Computed values

GGA-PBE predicts that NdCuGa in Pnma has a shear modulus of 28.9 GPa and a Young's modulus of 76 GPa.
r²SCAN predicts that NaNi₄Sb₂ in R-3m, rhombohedral has a shear modulus of 16 GPa and a Young's modulus of 45 GPa.
r2SCAN+rVV10 predicts that Tl₂AgCuTe₂ in Pmn2₁, orthorhombic has a shear modulus of 14 GPa and a Young's modulus of 39 GPa.
r²SCAN predicts that U₂OsC₂ in I4/mmm, tetragonal has a shear modulus of 61 GPa and a Young's modulus of 165 GPa.
r²SCAN gives BeSiAsP in Cc, monoclinic a shear modulus of 70 GPa and a Young's modulus of 168 GPa.
r2SCAN+rVV10 gives BaZr(BO3)2 in R-3 a shear modulus of 42 GPa and a Young's modulus of 112 GPa.
r²SCAN gives YbNi4In in F-43m a shear modulus of 66 GPa and a Young's modulus of 171 GPa.
r2SCAN+rVV10 gives Th(PO4)Cl in P21/c a shear modulus of 37.4 GPa and a Young's modulus of 97.2 GPa.
r²SCAN predicts that GeReO₄ in P2/c, monoclinic has a shear modulus of 135.8 GPa and a Young's modulus of 345 GPa.
r²SCAN predicts that LaRuCuP₂ in P4/nmm, tetragonal (spin-paired calculation) has a shear modulus of 55 GPa and a Young's modulus of 142 GPa.
r2SCAN+rVV10 predicts that DyB3O6 in C2/c has a shear modulus of 65 GPa and a Young's modulus of 170 GPa.
r²SCAN gives Sc₂Ni₆Be₁₁ in R-3m, rhombohedral (spin-paired calculation) a shear modulus of 85 GPa and a Young's modulus of 214 GPa.
r²SCAN gives Th3Ni2CuIn3 in P-62m a shear modulus of 45 GPa and a Young's modulus of 117 GPa.
r2SCAN+rVV10 predicts that TlHgSbTe₃ in Cmcm, orthorhombic has a shear modulus of 16 GPa and a Young's modulus of 41 GPa.
r2SCAN+rVV10 gives Cs₂NaAu₃Bi₂ in R3m, rhombohedral a shear modulus of 3.2 GPa and a Young's modulus of 9.2 GPa.
r²SCAN gives La3Ir2PtGa3 in P-62m a shear modulus of 32 GPa and a Young's modulus of 87 GPa.
r²SCAN predicts that cobalt triphosphide skutterudite has a shear modulus of 130.8 GPa and a Young's modulus of 307 GPa.
r2SCAN+rVV10 gives Au₂Sc₅F₂₁ in P-1, triclinic a shear modulus of 17.9 GPa and a Young's modulus of 46.2 GPa.
r²SCAN gives TiPd₂ in Immm, orthorhombic a shear modulus of 56 GPa and a Young's modulus of 151 GPa.
r²SCAN predicts that LaEu2NbO6 in P21/c has a shear modulus of 52 GPa and a Young's modulus of 138 GPa.
GGA-PBE predicts that Pt₆Al₃Si in Pmn2₁, orthorhombic (spin-paired calculation) has a shear modulus of 45 GPa and a Young's modulus of 123 GPa.
r²SCAN predicts that ScTiW2B6 in I41md has a shear modulus of 242.8 GPa and a Young's modulus of 568 GPa.
r2SCAN+rVV10 gives LiB in P63/mmc a shear modulus of 44 GPa and a Young's modulus of 110 GPa.
GGA-PBE predicts that V₃Re in Pm-3n, cubic has a shear modulus of 59.1 GPa and a Young's modulus of 163 GPa.